Computed values

| compound | space group | system | method | remark | result |
|---|---|---|---|---|---|
| MgHg<sub>3</sub>Zn<sub>2</sub>S<sub>6</sub> | Cm | neutral S monovacancy (next to 3 Hg and 1 Zn), 36 atoms per supercell, pure elements as reference | r2SCAN | - | energy of formation 1.64 eV |
| Ni<sub>3</sub>Au<sub>3</sub>Te<sub>8</sub> | R-3m | Bi-on-Au substitution (6-fold site), site fraction 1/6 | SOGGA | - | ΔE<sub>sub</sub> 0.46 eV |
| CaRh3Sn2 | P6mm | neutral Ca vacancy, 36-atom cell | r2SCAN | - | DOS near E<sub>F</sub> (about ±0.4 eV) 0.530 states/eV per atom |
| USb | Fm-3m | (001) surface, 18.3 Å film | PBEsol | - | E<sub>vac</sub> − E<sub>F</sub> 4.13 eV |
| CaPtAuAl<sub>2</sub> | P4/nmm | - | r2SCAN | - | DOS near E<sub>F</sub> (about ±0.4 eV) 0.478 states/eV per atom |
| Ta<sub>4</sub>FeCo | I422 | (100) slab, 6.0-Å-thick slab | HSE06 | doubtful: the k-mesh, or the interpolation on it, may be too coarse | DOS near E<sub>F</sub> (about ±0.2 eV) 0.699 states/eV per atom |
| BaCaZn | P4/nmm | Cu-on-Zn substitution, site fraction 1/8 | vdW-DF2 | - | DOS near E<sub>F</sub> (about ±0.4 eV) 1.047 states/eV per atom |
| LaY3Cu4S4Te4 | P1 | - | PET-MAD-S 1.6+D3(BJ) (machine-learned potential) | - | incompressibility 69 GPa |